Calculated properties

- ThPb in No. 221: PBEsol+SOC (remark: doubtful) average electron speed at the Fermi level 2.599 10⁵ m/s